DFT (r2SCAN) gives Rb2BeF4 [Pnma] an elastic constant (C11) of 56.9 GPa, an elastic constant (C12) of 23.0 GPa, an elastic constant (C13) of 23.8 GPa, an elastic constant (C22) of 53.1 GPa, an elastic constant (C23) of 18.8 GPa and an elastic constant (C33) of 51.7 GPa.
DFT (r2SCAN) gives CaCu$_3$Ga$_2$ [P6/mmm] a plasma frequency of 5.68 eV, a rms Fermi velocity of 7.46 ×10⁵ m/s, a resistivity times mean free path of 12.4 ×10⁻¹⁶ Ω m², a lowest plasma frequency of 5.01 eV, a highest plasma frequency of 6.82 eV and a resistivity times mean free path along best axis of 10.2 ×10⁻¹⁶ Ω m².